r2SCAN meta-GGA run on Rh4Ni3Ge (rhodium nickel germanide) (No. 139), (100)-oriented surface, slab thickness = 9.5 Å (remark: doubtful) finished: E_surf = 2.06 J/m2
MACE-MPA-0+D3(BJ) (machine-learned potential) run on Ba3Lu2O6 (I4/mmm), (101) surface, 8.4 Å film finished: E_surf = 0.89 J/m2
DFT-LDA run on (100) intermetallic Ru2PtAl3 surface (No. 65), slab thickness = 8.4 Å (remark: doubtful: it includes the strain energy of another functional's geometry) finished: E_surf = 2.59 J/m2
DFT (PBEsol) run on (0001) intermetallic Ag3ZnIn3 surface (No. 194), slab thickness = 11.1 Å finished: E_surf = 0.83 J/m2